{"formula": "hexagonal BaAgBi", "sg": "P6_3/mmc, no. 194", "case": "Ca atom occupying a Ba lattice site, substituted fraction x = 1/8", "xc": "DFT-PBEsol", "theoretical energy separation between the highest filled and lowest empty states [eV]": 0.000}
{"formula": "trigonal InGa5S6", "sg": "P3m1, no. 156", "case": "Sn atom occupying an In lattice site, substituted fraction x = 1/4", "xc": "r2SCAN+D3(BJ)", "theoretical energy separation between the highest filled and lowest empty states [eV]": 0.000}
{"formula": "zinc-blende InAs", "sg": "F-43m, no. 216", "case": "Mn atom occupying an In lattice site, with 12.5% manganese", "xc": "DFT-r2SCAN", "theoretical energy separation between the highest filled and lowest empty states [eV]": 0.000}
{"formula": "trigonal ordered Hf0.5Ti0.5Se2", "sg": "P-3m1, no. 164", "xc": "r2SCAN+D3(BJ)", "theoretical energy separation between the highest filled and lowest empty states [eV]": 0.078}
{"formula": "4H-ZnS", "case": "Sn atom occupying a S lattice site (site 1 of 2), substituted fraction x = 1/16", "xc": "DFT-PBEsol", "remark": "doubtful: the moment doesn't fit the electron count, so bands are partly filled on this k-mesh", "theoretical energy separation between the highest filled and lowest empty states [eV]": 0.000}
{"formula": "monoclinic ordered Sn0.4Ge0.2Si0.4", "sg": "C2/m, no. 12", "case": "Ga atom occupying a Ge lattice site, substituted fraction x = 1/6", "xc": "DFT-r2SCAN", "theoretical energy separation between the highest filled and lowest empty states [eV]": 0.000}
{"formula": "2H-WSe2", "sg": "P63/mmc", "case": "Rh substituting for W, 12.5% Rh", "xc": "mTASK", "theoretical energy separation between the highest filled and lowest empty states [eV]": 0.000}
{"formula": "Sn2GeSi", "sg": "I212121", "case": "Bi substituting for Sn (next to 2 Ge and 2 Sn), 1 in 16", "xc": "DFT-HSE06", "theoretical energy separation between the highest filled and lowest empty states [eV]": 0.000}
{"formula": "rhombohedral BaPbF6", "sg": "R-3m, no. 166", "case": "O atom occupying a F lattice site, with 4.17% oxygen", "xc": "DFT-PBEsol", "theoretical energy separation between the highest filled and lowest empty states [eV]": 0.923}
{"formula": "rhombohedral GaGeSe", "sg": "R-3m, no. 166", "case": "neutral Ge interstitial, calculated in a cell of 24 atoms", "xc": "PBEsol+D3(BJ)", "theoretical energy separation between the highest filled and lowest empty states [eV]": 0.000}
{"formula": "rhombohedral RbScTl2Cl6", "sg": "R3, no. 146", "case": "Co atom occupying a Tl lattice site (site 1 of 2), substituted fraction x = 1/6", "xc": "DFT-PBEsol", "theoretical energy separation between the highest filled and lowest empty states [eV]": 0.733}
{"formula": "rhombohedral SnGe2Si4", "sg": "R3m, no. 160", "xc": "DFT-PBEsol", "remark": "doubtful: it relaxed to a cell whose proportions differ from the given one's by over 8%", "theoretical energy separation between the highest filled and lowest empty states [eV]": 0.046}
{"formula": "trigonal Ge3Si8C", "sg": "P3m1, no. 156", "case": "Sn atom occupying a Si lattice site (site 5 of 8), substituted fraction x = 1/32", "xc": "optB88-vdW", "theoretical energy separation between the highest filled and lowest empty states [eV]": 0.000}
{"formula": "LiSnAs", "sg": "R-3m", "case": "neutral Sn-on-Li antisite, 24-atom cell", "xc": "DFT-PBEsol", "theoretical energy separation between the highest filled and lowest empty states [eV]": 0.000}
{"formula": "beta-Ga2Se3", "case": "Mo atom occupying a Ga lattice site (site 1 of 2), substituted fraction x = 1/12", "xc": "DFT-PBEsol", "theoretical energy separation between the highest filled and lowest empty states [eV]": 0.037}
{"formula": "monoclinic Hg3S2Se", "sg": "Cc, no. 9", "case": "Ga atom occupying a Hg lattice site (site 1 of 3), substituted fraction x = 1/18", "xc": "optB88-vdW", "theoretical energy separation between the highest filled and lowest empty states [eV]": 0.000}